First-principles data

| Compound | Symmetry | Theory | Remark | Heat of formation [eV/atom] |
|---|---|---|---|---|
| CsAgO2 | Pmmm | DFT (PBEsol) | - | -0.7 |
| monoclinic Pb2Cd2SnSe5 | C2/m | hybrid DFT (HSE06) | - | -0.6 |
| Fe3N2 | R-3c | RPA@r2SCAN | doubtful: it includes the strain energy of another functional's geometry | 0.2 |
| trigonal AlSe2 | P-3m1 | PBEsol+D3(BJ) | doubtful: it includes the strain energy of another functional's geometry | -0.5 |
| tetragonal HfFeAl5 | P4/mmm | rSCAN | doubtful: it includes the strain energy of another functional's geometry | -0.4 |
| Ti3Rh2Cu | P-3m1 | DFT (r2SCAN) | - | -0.6 |
| Ni2AuCuSn4 | P-31m | DFT (PBEsol) | - | -0.2 |
| La4Zr3ScBi2Sb2 | C2 | DFT (PBEsol) | - | -0.7 |